Simulation summary

GW (G₀W₀@PBE) run on rock-salt NaBr (Fm-3m) finished: computed minimum direct band gap = 6.676 eV [experimental value: band gap 7.5 eV (NaCl structure, approximate value)]
LDA+SOC run on cubic CdS (F-43m, cubic), pressurized to 4 GPa finished: computed minimum direct band gap = 0.966 eV [experimental value: CdS (sphalerite, F-43m) at ambient pressure: band gap 2.4 eV]